DFT results

Crystal & Symmetry & System & Method & Result \\
\hline
MgO₃Zr & R-3 & (11-20)-oriented surface, 8.0 Å film & HISS & VBM depth below vacuum 7.95 eV \\
CdPb₃Te₄ & R-3m & (11-20)-oriented surface, 6.7 Å film & MACE-MPA-0 (machine-learned potential) & specific surface energy 0.29 J m⁻² \\
SiTa₂ & I4/mcm & substitutional lead impurity at the tantalum site (Pb_Ta), 1 in 16 & r²SCAN & lattice constant a 6.217 Å; unit-cell edge length c 5.051 Å; average of the 15 shortest interatomic distances from the doping site 3.073 Å; relative change in mean atomic volume 1.614 % \\
cubic double perovskite AlO₆Sr₂Ta & - & substitutional sodium impurity at the strontium site (Na_Sr), 1 in 8 & PBEsol & energy of substitution 4.52 eV \\
GaNiPt & C2/m & - & r²SCAN & lattice constant a 8.229 Å; b-axis lattice constant 3.769 Å; unit-cell edge length c 5.265 Å; D_calc 13.51 g/cm³; average nearest-neighbour interatomic distance 2.553 Å; interaxial angle β in the conventional cell 103.2 deg \\
GeRuSi & P4/nmm & - & LDA & electronic DOS in a window of about ±0.2 eV centered on the Fermi energy 0.289 states/eV per atom \\
Ba2IrCu & R3m & neutral Cu vacancy, 28-atom cell & TASK & electronic DOS in a window of about ±0.4 eV centered on the Fermi energy 0.548 states/eV per atom \\
Bi₃Ca₂ & C2/m & (010)-oriented surface, 9.0 Å film & LDA & WF 2.52 eV \\